Calculated properties

1. amorphous InGaZnO_x (In/Ga/Zn molar ratio 2/1/1), In atom (bonded to 6 O; to 7 O without the defect; 3.61 Å from the defect) at an O vacancy (charge 0; the missing O was bonded to 3 In and 1 Zn; nearest metals Zn at 1.8 Å, In at 1.9 Å, In at 2.1 Å, In at 2.2 Å and In at 3.6 Å): HSE06 on r2SCAN geometries (remark: such values missed their lab check, which had only other elements; a learned potential made the glass; includes a lasting rearrangement of the glass) ¹¹⁵In quadrupolar coupling constant C_Q -170 MHz
2. nickel disilicide [Fm-3m]: RPA@PBEsol//rev-vdW-DF2 (remark: not checked against measurements; counts from a ferromagnet, for which the RPA is doubtful) formation energy from the elements -0.24 eV per atom; vs experimental value: formation enthalpy = -86.5 kJ/mol (298 K)
3. amorphous In-Ga oxide (In:Ga = 1:5), O atom (neighbours Ga at 1.89 Å (which has 4 O), In at 2.20 Å (5 O), In at 2.27 Å (6 O), In at 2.34 Å (6 O); 3.32 Å from the defect) at an O vacancy holding one H (charge 0; as H on metal; the missing O was bonded to 1 In and 2 Ga; nearest metals Ga at 1.9 Å, In at 2.1 Å, Ga at 2.1 Å, Ga at 3.1 Å and Ga at 3.6 Å): LAK on r2SCAN geometries (remark: not checked against measurements; a learned potential made the glass; this form is never the stable one in HSE06) one-third of the trace of the ¹⁷O hyperfine tensor -58.3 MHz, smallest-magnitude ¹⁷O A-tensor principal component -49.5 MHz, intermediate-magnitude principal value of the ¹⁷O hyperfine tensor -49.6 MHz, principal value of A(¹⁷O) with the largest magnitude -75.7 MHz
4. chlorinated monoclinic HfO2(-111), with 9.2 Cl per nm², reaction Hf* + 4 Cl* + 2 HCOOH(g) → Hf vacancy + HfCl2(HCOO)2(g) + 2 HCl(g) at a top Hf atom (originally bonded to 4 O and 3 Cl), 1.31 nm² cell: RPBE//r2SCAN+rVV10 (remark: r2SCAN+rVV10 missed its lab check on which materials etch; includes the strain of a crowded layer; may include a rearrangement of the surface) energy of the overall reaction per atom removed -1.98 eV
5. α-quartz silica [P3221], (C_Si–Ge_Si) defect complex, charge -1, spin 1/2, about C1 symmetry, nucleus: C with 4 O at 1.32 to 1.42 Å, part of the defect, 2.9 Å from the atom with the most spin: r2SCAN on HSE06 geometries (remark: this charge is never the stable one; in a test radical the isotropic part was over 25% off the all-electron value) A_iso(¹³C) -7.72 MHz, ¹³C anisotropic hyperfine parameter b (A∥ = a + 2b) 1.51 MHz
6. GaP [F-43m], extrinsic stacking fault on (111): HSE06 on r2SCAN geometries fault-induced potential step ΔV (electron potential energy), crossing towards the cation face 0.000 eV
7. gas-phase dissociative electron attachment e⁻ + HiPr-amd → CH3CHNHC(CH3)NCH(CH3)2 + CH3⁻, parent molecule: N,N'-diisopropylacetamidine: PBE0-D3(BJ)//ωB97X-D3(BJ) (remark: not checked against measurements) thermochemical threshold Eth(0 K) 3.39 eV
8. reaction Si(CH3)2(N(C(CH3)(NCH3))(CH3))* → Me-amd* + Si(CH3)2* on Cu(111), Me-amd: N,N'-dimethylacetamidinate: optB88-vdW//rev-vdW-DF2 (remark: the same calculation in rev-vdW-DF2 missed its lab check) ETS − EIS, with the adsorbed reactant as initial state 0.67 eV
9. N2H4* dissociation to 2 NH2* on the Mo(110) surface covered with 1.7 (CH3)3CN per nm², cell cross-section 1.75 nm^2: rev-vdW-DF2 (remark: this method missed its lab check on clean surfaces' barriers; any barrier to entering the layer is left out) transition-state level on the energy profile, with the gas-phase reactant as zero -1.41 eV
10. bare RuAl(110), Mo atom (bonded to 2 O and 2 Cl, and to 2 Ru and Al of the surface) of intact adsorbed MoO2Cl2, coverage 1.00 per nm²: r2SCAN on r2SCAN+rVV10 geometries (remark: partly dissociated, with a bond stretched by over 18%; at best metastable, as a reacted form is lower) ground-state Bader charge of Mo 1.77 e, net Bader charge of the core-ionized molybdenum atom, core-hole charge included 1.35 e, adsorbate Bader electron gain in the core-hole state (overstates charge transfer) 1.18
11. AlN(10-10) passivated with one NH2 group on every outermost Al and one H atom on every outermost N, band of the rock of CH3 bonded to Si (mixed with the rock of NH2 bonded to Al; the 2nd highest in wavenumber of 3 such; 2 modes per cell) at the reacting site after the step N-H* + SiMe3(NMe2) → N-SiMe3* + HNMe2, supercell cross-section 0.9 nm²: GGA-PBEsol (remark: not checked against measurements; the product may have lower forms) out-of-plane IR intensity per cell 1.1 km/mol
12. the gas-phase reaction AlH2(CH3) → AlH2 + CH3: a collision-limit estimate on r2SCAN-D4//PBE0-D3(BJ) with Lindemann falloff (remark: not checked against measurements) lg(k_upper / s⁻¹) at 300 °C, 100 Pa of N2 -12.7